Calculated properties

Ca₃GaN₃ (P6₃/m) | r2SCAN+rVV10 | volume 15.8 Å³ per atom